Calculated properties

## CH₃C(N)(O)N(a) → CH₃C(O)N(a) + N(a) on the Cu(111) facet
r2SCAN+rVV10//rev-vdW-DF2 results
remark: the same calculation in rev-vdW-DF2 missed its lab check
forward activation barrier from the adsorbed reactant: 0.25 eV

## monoclinic HfO2 (P21/c), vacancy of Hf, net spin 0 μB at charge -2 and 1 μB at charge -3, in a metastable form at charge -2
DFT-HSE06 results
remark: one charge is never the lowest (negative U); the carrier changes its orbital on the way; one vibration describes it poorly; the host also self-traps holes; such barriers missed their lab check, and real ones can be far lower
classical barrier for hole capture at charge state -3 (configuration-coordinate diagram): 0.14 eV

## wurtzite aluminium nitride (P6₃mc), V(N)-V(Al), ground-state structure at each charge state q
DFT-HSE06 results
remark: not checked against measurements
formation energy change ΔE_form at the VBM for defect charge -2 and a -1.5% hydrostatic change in cell volume: 20 meV
formation energy change ΔE_form at the VBM for defect charge -2 and a +1.5% hydrostatic change in cell volume: -43 meV
strain-induced shift in formation energy under -2% in-plane biaxial strain on (001), q = -2, EF = E_VBM: 435 meV
strain-induced shift in formation energy under +2% in-plane biaxial strain on (001), q = -2, EF = E_VBM: -651 meV
strain-induced shift in formation energy for the lowest-energy defect orientation, uniaxial stress along [100], -1% strain, q = -2, EF = E_VBM: 76 meV
strain-induced shift in formation energy for the lowest-energy defect orientation, uniaxial stress along [100], +1% strain, q = -2, EF = E_VBM: -121 meV

## wurtzite gallium(III) nitride, Wᵢ, charge +3, spin 1/2, about Cs symmetry, nucleus: Ga with 4 N at 1.86 to 2.12 Å and 1 Ga at 2.48 Å, 3.29 Å from the atom with the most spin, mean of 2 alike
DD-PBE0 on HSE06 geometries results
remark: the isotropic part lacks core polarization
Fermi contact term for ⁶⁹Ga: 81.5 MHz
b(⁶⁹Ga) (axial hf term, A∥ = a + 2b): 3.61 MHz

## NH₂NH on O-precovered Mo(110) (8.0 O/nm²), cell cross-section 1.12 nm^2
rev-vdW-DF2 results
remark: this method missed its lab check on clean surfaces
formation energy ΔEf with respect to gaseous NH₃ and H₂: -0.14 eV
adsorption energy relative to that on the clean surface (positive = destabilized): 0.24 eV

## low-cristobalite SiO₂(101) carrying 4.9 Si-H moieties per nm², reaction Si-H* + MoCl5 → Si-Cl* + MoHCl4, simulation cell cross-section 1.63 nm²
HSE06-D3(BJ)//r2SCAN+rVV10 results
remark: r2SCAN+rVV10 missed its lab check on barriers
ETS − EIS, with the adsorbed state as initial state (IS): 0.77 eV
TS energy relative to separated reactants: 0.13 eV

## gaseous Hf(NMe2)2(OMe), name: bis(dimethylamido)(methoxo)hafnium
ωB97X-D3(BJ) results
ZPE: 5.567 eV

## the aqueous cleavage of the Si-H bond of Si(OH)2F-H by F⁻, 3 further explicit waters, etchant at 1 mol/L, associative path
ωB97M-V/SMD//B3LYP-D4 results
remark: this method missed its lab check
G_rel of the reactant complex (RC) at 25 °C, with the infinitely separated reactants set to zero: 11.1 kJ/mol
Gibbs free energy of the first transition state (Si-F bond formation) relative to the separated reactants at 25 °C: 16.3 kJ/mol
Gibbs free energy of the first intermediate (adduct) relative to the separated reactants at 25 °C: -0.5 kJ/mol
Gibbs free energy of TS2 (Si–H bond cleavage) relative to the separated reactants at 25 °C: 75.2 kJ/mol
G_rel of intermediate 2 after bond scission and attachment of a new group to the center (25 °C, reference: separated reactants): 61.8 kJ/mol
Gibbs energy ΔG of transition state 3 (involving 2 hydrogen transfers) at 25 °C referenced to the reactants at infinite separation: 64.1 kJ/mol